First-principles data

## TiN [Fm3̄m], close-packed B-type step (triangular microfacet) on the Ti-terminated (111) surface, (221) vicinal, 8.6 Å terraces, step height 1 layer, no reconstruction, 2nd-lowest-energy edge termination (PBEsol, midpoint μ), min. CN = 2 at Ti, N deficit 0.33 atoms/period vs bulk + terraces
r²SCAN+rVV10 on rescaled PBEsol geometries results
remark: run without spin, though a magnetic state lies lower; such dipoles came out smaller than the few measured ones
step-edge dipole p_step per unit cell along the step (positive if the work function drops): 0.551 D